Simulation summary

At the N12 level, TiTa5 (100) in No. 11 (10.7 Å film) shows a workfunction of 3.64 eV.
According to TM, a (110) film of Mg2AuAg (about 9 Å thick, with Cu for the outermost Ag) has a workfunction of 3.96 eV.
According to BEEF-vdW, the (10-10) surface of Os2B3 in P63/mmc (7.6 Å film) has a workfunction of 5.43 eV.
According to PBEsol, Ti4CuBi2 (101) in No. 140 (10.9 Å film) has a workfunction of 3.86 eV.
At the HSE06 level, TiMo (010) in No. 59 (4.4 Å film) shows a workfunction of 4.49 eV.
At the r²SCAN+D3(BJ) level, a freestanding sheet of Nb2WS6 in No. 12 (1 layer) shows a workfunction of 5.66 eV.
According to r²SCAN+rVV10, Ni7Al3 (010) in No. 12 (3.6 Å film) has a workfunction of 4.75 eV.
According to r2SCAN, WCo3Al2 (101) in No. 123 (10.5 Å film) (remark: doubtful) has a workfunction of 4.29 eV.